Calculations on trigonal silicon diiodide [P3̄m1, No. 164] with r2SCAN+D4 yield a density of 4.50 g/cm3 and an E_compound − E_competing phases of 330 meV/atom.
With r²SCAN, we obtain for hexagonal MoZrP [P6̄2m, No. 189] (NSP calculation) a density of 7.57 g/cm3, a cohesive energy Ec of 5.98 eV atom⁻¹ and a D(EF) of 0.385 per eV per atom.
With r²SCAN, we obtain for cubic Be₂Nb [Fd3̄m, No. 227] a density of 5.29 g/cm3, an E_compound − E_competing phases of 20 meV/atom, a cohesive energy Ec of 4.89 eV atom⁻¹ and a D(EF) of 0.46 per eV per atom. Experimentally, Be2Nb (Fd-3m) has a density of 5.279 g/cm³ (X-ray density).
Calculations on rhombohedral CrTlS₂ [R3̄m, No. 166] with r2SCAN+rVV10 yield a density of 6.53 g/cm3, an E_compound − E_competing phases of 9 meV/atom and a cohesive energy Ec of 3.91 eV atom⁻¹.
With r²SCAN, we obtain for orthorhombic Ir₂Tc [Cmcm, No. 63] a density of 18.92 g/cm3, an E_compound − E_competing phases of -19 meV/atom, a cohesive energy Ec of 7.09 eV atom⁻¹ and a D(EF) of 0.62 per eV per atom.
With r²SCAN, we obtain for orthorhombic NiHfGe [Pnma, No. 62] (NSP calculation) a density of 11.33 g/cm3, a cohesive energy Ec of 5.73 eV atom⁻¹ and a D(EF) of 0.123 per eV per atom.
Calculations on tetragonal PaBO₄ [I4₁/amd, No. 141] with r²SCAN yield a density of 7.73 g/cm3 and a cohesive energy Ec of 7.24 eV atom⁻¹.
Calculations on triclinic Na₅C₂N₇ [P1̄, No. 2] with r2SCAN+rVV10 yield a density of 1.88 g/cm3, an E_compound − E_competing phases of 60 meV/atom and a cohesive energy Ec of 4.33 eV atom⁻¹.
With PBEsol, we obtain for hexagonal Zr₃Sc₂Si₃ [P6₃/mcm, No. 193] a density of 5.00 g/cm3 and a D(EF) of 0.44 per eV per atom.
With r2SCAN+rVV10, we obtain for trigonal Bi₂Ca₄Te₃Br₂ [P3̄m1, No. 164] a density of 4.99 g/cm3, an E_compound − E_competing phases of 33 meV/atom and a cohesive energy Ec of 3.85 eV atom⁻¹.
Calculations on hexagonal LuBr₂ [P6₃/mmc, No. 194] with PBE yield a density of 5.73 g/cm3, an E_compound − E_competing phases of 122 meV/atom and a cohesive energy Ec of 3.84 eV atom⁻¹.
With PBE, we obtain for hexagonal NiWSiP [P6₃mc, No. 186] a density of 9.08 g/cm3, an E_compound − E_competing phases of 99 meV/atom, a cohesive energy Ec of 5.66 eV atom⁻¹ and a D(EF) of 0.45 per eV per atom.
With r²SCAN, we obtain for CdZrN2 [R-3m] a density of 7.47 g/cm3 and a cohesive energy Ec of 5.00 eV atom⁻¹.
Calculations on rhombohedral dibismuth tritelluride with r2SCAN+D4 yield a density of 7.50 g/cm3 and an E_compound − E_competing phases of -64 meV/atom. When it is measured, the density is 7.5 g/cm³ (solid at its melting point).
With r²SCAN, we obtain for rhombohedral lanthanum aluminium oxide a density of 6.51 g/cm3, an E_compound − E_competing phases of -70 meV/atom and a cohesive energy Ec of 6.83 eV atom⁻¹. Measurements on LaAlO3 (R-3c) find a density of 6.51 g/cm³ (pseudocubic perovskite, single crystal, 298 K).
Calculations on NiRhP [P-62m] with r²SCAN yield a density of 9.01 g/cm3, an E_compound − E_competing phases of 71 meV/atom, a cohesive energy Ec of 5.13 eV atom⁻¹ and a D(EF) of 0.42 per eV per atom.